First-principles data

A Ga atom (with a share of the trapped electrons; neighbours O at 1.87, 1.90 and 1.92 Å; nearest metal Ga at 2.47 Å; 3.35 Å from the defect) at interstitial H (charge -1; as a hydroxyl; nearest metals Ga at 2.4 Å, Ga at 2.4 Å, Zn at 2.9 Å, Ga at 2.9 Å and Ga at 3.3 Å) in amorphous GaZnO_x (Ga/Zn = 5/1) was studied in LAK ΔSCF on r2SCAN geometries (remark: not checked against measurements; a learned potential made the glass; metals trap two of the electrons, and in HSE06 such forms are almost never as stable as charge +1; without the cell's charged background, about 0.2 eV higher per unit of positive charge), where its ΔE$_B$(Ga 2p) with respect to the pristine-film Ga average equals -0.55 eV.
The Ni$_{Al}$ defect in nickel monoaluminide (space group Pm-3m) was studied in RPBE + dilute-defect thermodynamics (remark: not checked against measurements), where its effective defect formation energy E$_f$,eff from the local Arrhenius slope of concentration at 300 °C, stoichiometric compound equals 0.61 eV, its apparent defect formation energy at 300 °C, 0.2 at.% excess Al equals 1.84 eV and its apparent defect formation energy at 300 °C, 0.2 at.% excess Ni equals 0.00 eV.